Simulation summary

Q: What does rev-vdW-DF2 give for O substituting for one Rh atom in the first layer of the Rh(111) surface (structural relaxation displaces oxygen from the site) (remark: this method missed its lab check on pure metals)?
A: The incorporation energy of O in place of Rh (vs. gaseous H$_{2}$O less H$_{2}$ for O, crystalline Rh for the removed atom) is 1.66 eV and the seg. energy (ref. like site at depth 4.3 Å, negative favors this site) is -2.02 eV.

Task: estimate the harmonic transition-state theory on optB88-vdW//rev-vdW-DF2 result for detachment of the CH$_{2}$CHCHCHCHCH ring from Ru(cyclo[CH$_{2}$CHCHCHCHCH])(CO)$_{3}$* on Ru(10$\bar{1}$5), with the ring and Ru(CO)$_{3}$ both remaining adsorbed (remark: the same calculation in rev-vdW-DF2 missed its lab check on barriers).
Answer: decadic logarithm of the forward rate coefficient in s⁻¹ at 200 °C 9.6, decadic logarithm of the forward rate coefficient in s⁻¹ at 300 °C 10.2, decadic logarithm of the forward rate coefficient in s⁻¹ at 400 °C 10.6 and log10(k$_{rev}$/s⁻¹) at 300 °C, per site at unit coverages 1.0

Task: estimate the r2SCAN+rVV10 result for the reaction Si-H + H2 → Si-H + H2 of one molecule with one Si-H bond in a-Si:H with 10 at.% H (H$_{12}$Si$_{108}$ model) (at one 1.5 Å bond picked for a low product, with the attacked Si bonded to 1 H and 3 Si, and the leaving H to 1 Si, before the molecule comes) (remark: a learned potential made the glass).
Answer: Bader charge on Si at the site of attack 0.57 e and atoms-in-molecules (AIM) net charge of the leaving hydrogen -0.63 e

Q: What does r2SCAN on r2SCAN+rVV10 geometries give for the reaction Si-O + HF → Si-F + H-O of one molecule with one Si-O bond in densified SiO$_{2}$ glass (one site chosen for a low-lying TS, d(Si–O) = 1.65 Å, ∠Si–O–Si = 123°, 4 O on the attacked Si, 2 Si on the leaving O) (remark: barely checked against measurements; the glass is a bond-switching model; probably about 0.2 eV too low, to judge by coupled cluster on molecules)?
A: The barrier height ΔE‡ relative to the infinitely separated molecule and glass is 0.40 eV and the activation barrier ΔE‡ referenced to the molecule's most stable precursor state at the bond is 0.57 eV.

Q: What does rev-vdW-DF2 give for the elementary step *HBr → *Br + *H on the Al-terminated (110) surface of Al$_{3}$Ta (remark: this method missed its lab check)?
A: The activation energy (E$_{a}$) relative to the adsorbed reactant state is 0.07 eV and the transition-state level on the energy profile, with the gas-phase reactant as zero is -0.24 eV.

Task: estimate the LAK on r2SCAN geometries result for an O atom (bonded to 4 In; 3.50 Å from the defect) at an O vacancy (charge 0; the missing O was bonded to 2 In and 1 Ga; nearest metals Ga at 1.6 Å, In at 2.2 Å, In at 2.6 Å, Ga at 3.0 Å and In at 3.6 Å) in a-InGaO (In:Ga = 3:1) (remark: such values missed their lab check; a learned potential made the glass).
Answer: ¹⁷O quadrupole coupling constant (C_Q) -2.03 MHz

Task: estimate the rev-vdW-DF2 result for the reaction H2* + O* → OH* + H* on Si-terminated hexagonal MoSi2(10-11) (remark: not checked against measurements).
Answer: reaction energy for separately adsorbed reactants and products -0.52 eV

Task: estimate the transition-state theory on optB88-vdW//r2SCAN+rVV10 result for tricarbonyl(trimethylenemethane)ruthenium adsorbed on a full inhibitor layer of acetylacetone (enol) (bound by Hacac → C5H7O2* + ½ H2; 2.7 per nm²), less one molecule per cell, on bare Cu(111) (1.48 nm² cell) (remark: not checked against measurements; the inhibitors move aside, over an unknown barrier; with estimated vibrations).
Answer: Arrhenius activation energy of molecular desorption at 250 °C 0.61 eV, log10[k$_{des}$,mol (s⁻¹)] at 150 °C 10.3, log10[k$_{des}$,mol (s⁻¹)] at 250 °C 11.7 and log10[k$_{des}$,mol (s⁻¹)] at 350 °C 12.6

Q: What does transition-state theory on r2SCAN-D4//PBE0-D3(BJ) give for the gas-phase reaction Zr(OMe)3(OtBu) → Zr(OH)(OMe)3 + Me2C=CH2 (remark: not checked against measurements)?
A: The log10(k∞/s⁻¹) at 200 °C is -12.0, the log10(k∞/s⁻¹) at 300 °C is -7.5 and the log10(k∞/s⁻¹) at 400 °C is -4.4.

Task: estimate the BEEF-vdW on rescaled rev-vdW-DF2 geometries result for a layer of atomic O on the Ir(111) surface (O at a coverage of 5.2 × 10¹⁸ atoms m⁻²) (remark: the same calculation in rev-vdW-DF2 missed its lab check on pure metals).
Answer: mean adsorption energy per O atom (O taken from gaseous H2O minus H2, negative if exothermic) 0.74 eV

Task: estimate the HSE06 on r2SCAN geometries result for a Zn atom (bonded to 4 O; 3.82 Å from the defect) (the lower in coupling of 2 such) at an O vacancy holding two H (charge 0; as two H on metals; the missing O was bonded to 2 In, 1 Ga and 1 Zn; nearest metals Ga at 1.7 Å, Zn at 2.0 Å, In at 2.2 Å, In at 2.6 Å and Zn at 3.3 Å) in amorphous InGaZnO4 (cooled at 3 K/ps) (remark: such values missed their lab check; a learned potential made the glass).
Answer: ⁶⁷Zn C_Q -16.9 MHz

Q: What does scalar-relativistic r2SCAN give for an isolated pair of neutral B and Cr atoms (lowest electronic state found, positive if the Cr end is positive)?
A: The dipole moment at R = 0.8 Å is -1.49 D, the dipole moment at R = 0.9 Å is 1.56 D, the dipole moment at R = 1 Å is 3.30 D, the dipole moment at R = 1.1 Å is 4.10 D, the dipole moment at R = 1.2 Å is 4.42 D and the dipole moment at R = 1.3 Å is 4.59 D.

Q: What does transition-state theory on HSE06-D3(BJ)//r2SCAN+rVV10 give for the etch step (*Si)SiF3 → *SiF + SiF2(g) (SiF2 leaving; once the site has reacted with 2 F2) on slab of Si(110) whose top-layer atoms are each capped with one F (lateral cell size: 1.25 nm²) (remark: r2SCAN+rVV10 missed its lab check on barriers)?
A: The lg(k/s⁻¹) for surmounting the energy barrier at 25 °C is -13.3, the lg(k/s⁻¹) for surmounting the energy barrier at 250 °C is -2.0 and the lg(k/s⁻¹) for surmounting the energy barrier at 600 °C is 4.1.

Q: What does r2SCAN-D4//PBE0-D3(BJ) give for the gas-phase reaction Cu(dmap)2 + NH3 → Cu(NH2)(dmap) + Hdmap (dmap: 1-dimethylamino-2-propoxo) (remark: not checked against measurements; the saddle lies below the separated products; the barrier from the reactants' complex may be much higher)?
A: The enthalpy of activation at 298 K (one step, relative to separated reactants) is 36.1 kJ mol⁻¹.

Q: What does r2SCAN-D4//ωB97X-D3(BJ) give for the gas-phase reaction MoH2Cp2 + Si(OH)2(OSiH3)2 → MoH(OSi(OH)(OSiH3)2)Cp2 + H2 (second reactant: a molecular model of a geminal silanol; surface modeled: silica) (remark: not checked against measurements)?
A: The ΔH‡ (298 K, singlet path, vs. separated reactants) is 142.2 kJ mol⁻¹.

Task: estimate the DFT-r2SCAN result for cation-deficient wurtzite ZnO with 2.08% of cation sites vacant to compensate Si on 2.08% of cation sites (cell and ions relaxed to zero stress, one Zn$_{46}$SiO$_{48}$ SQS cell, single ferroelectric domain) (remark: not checked against measurements).
Answer: elastic stiffness constant C$_{11}$ 196 GPa, elastic stiffness constant C$_{12}$ 117 GPa, elastic stiffness constant C$_{13}$ 104 GPa, elastic stiffness constant C$_{33}$ 207 GPa and elastic stiffness constant C$_{44}$ 37 GPa

Q: What does r2SCAN ΔSCF on r2SCAN+rVV10 geometries give for a Se atom (in HSe, which has no bond to the surface; bonded to H; accepting 4 H bonds from N) of reacted H2Se (split into HSe (with no bond to the surface) and H (on N)) on β-Si$_{3}$N$_{4}$(0001) termination carrying 6.0 NH$_{2}$ + 6.0 NH per nm² (0.67 nm⁻² coverage) (remark: its lab check passed, but had no case like this; its calibration, in a metal, may not carry over; other products may be lower)?
A: The selenium 3d5/2 ionisation energy referred to the adsorbate-free surface's vacuum level after calibration against a single measured line is 56.95 eV.

Task: estimate the HISS result for O vacancy with added S near the amorphous SiO$_{2}$/amorphous InGaZnO$_{4}$ interface (model 2) (z = 5.7 Å into amorphous SiO$_{2}$, with z = 0 at interface 1) (remark: one site in one model; not checked against measurements).
Answer: passivation reaction energy (negative if exothermic) exchanging atoms with orthorhombic S8 (Fermi level at mid-gap of amorphous InGaZnO4) -0.13 eV and ΔE$_{rxn}$ for passivation from H$_{2}$S releasing H$_{2}$ (exothermic negative), at mid-gap E$_{F}$ of amorphous InGaZnO$_{4}$ 0.36 eV

Task: estimate the LDA on r2SCAN geometries result for glide on (111) with slip vector 1/2[1$\bar{1}$0] in cobalt disilicide (space group Fm$\bar{3}$m, #225) (slip between the closely spaced atomic planes, d = 0.77 Å) (remark: not checked against measurements).
Answer: unstable stacking fault energy γ$_{usf}$ with in-plane relaxation also allowed 2534 mJ/m²

Task: estimate the r2SCAN + Boltzmann transport result for nickeline (nickel monoarsenide) (remark: this method missed its lab check; the lattice has imaginary phonons at 295 K in one or more functionals).
Answer: ρ$_{a}$(295 K), phonon-limited 14.6 μΩ-cm, phonon-limited electrical resistivity along c at 295 K 14.9 μΩ-cm and ρ$_{ph}$,avg at 295 K (average over directions) 14.7 μΩ-cm

Task: estimate the r2SCAN+rVV10//rev-vdW-DF2 result for the reaction MoH2Cp2(g) + 20 H2O(g) → Mo(s) + 10 CO2(g) + 26 H2(g) (remark: this method missed its lab check, putting depositions too far uphill).
Answer: electronic reaction energy ΔE$_{r}$ 10.07 eV, ΔG$_{rxn}$ (200 °C, each gas at 1 bar) -1.89 eV, ΔG$_{rxn}$ (300 °C, each gas at 1 bar) -3.47 eV and ΔG$_{rxn}$ (400 °C, each gas at 1 bar) -5.13 eV

Task: estimate the ωB97M-V//ωB97X-D3(BJ) result for the gas-phase dissociative ionization e⁻ + SnH(vinyl) → SnH⁺ + C2H3 + 2 e⁻ (remark: not checked against measurements).
Answer: E$_{th}$ (thermochemical, 0 K) 9.99 eV

Task: estimate the DFT-r2SCAN result for NaCl-type GaN with 4.17% Mg and 4.17% Si substitution on the cation sublattice (fully relaxed Ga$_{44}$Mg$_{2}$Si$_{2}$N$_{48}$ supercell, one special quasi-random structure) (remark: the same calculation in r2SCAN+rVV10 missed its lab check).
Answer: energy relative to the wurtzite phase 896.2 meV per formula unit

Task: estimate the r2SCAN+rVV10 result for the reaction Ti-O + H2O → Ti-OH + H-O of one molecule with one Ti-O bond in amorphous TiO2 (at one 1.77 Å bond picked as typical, with the attacked Ti bonded to 6 O, and the leaving O to 2 Ti at an angle of 155° to the bond, in the product) (remark: a learned potential made the glass; other bonds change too; the attacked bond doesn't fully break).
Answer: Ti···O separation of the attacked centre and the leaving atom 1.99 Å, distance from the molecule-derived O to the attacked Ti site 1.89 Å, O(molecule)–H(transferred) distance 3.38 Å and d(O_leaving–H_transferred) 0.98 Å